the reaction 4 [Al(N(CH3)2)3]2(g) + RuCl2(CO)3(g) → RuAl6(s) + 2 AlCl(g) + 12 HN(CH3)2(g) + 12 CH3NCH2(g) + 3 CO(g) was studied in optB88-vdW//rev-vdW-DF2 (remark: this method missed its lab check, putting depositions too far uphill), where its reaction energy from total electronic energies equals 30.59 eV, its reaction free energy at 200 °C with each gas at 1 bar equals 9.75 eV, its reaction free energy at 300 °C with each gas at 1 bar equals 5.76 eV and its reaction free energy at 400 °C with each gas at 1 bar equals 1.81 eV. Within r²SCAN+rVV10//rev-vdW-DF2, the reaction Ta(N(CH3)2)5(g) + Si2Cl6(g) + 1/2 H2(g) → TaSi2(s) + 5 HCN(g) + 5 CH4(g) + 6 HCl(g) (remark: this method missed its lab check, putting depositions too far uphill) is found to have a reaction energy from total electronic energies of 11.40 eV, a reaction free energy at 200 °C with each gas at 1 bar of 0.60 eV, a reaction free energy at 300 °C with each gas at 1 bar of -1.37 eV and a reaction free energy at 400 °C with each gas at 1 bar of -3.34 eV.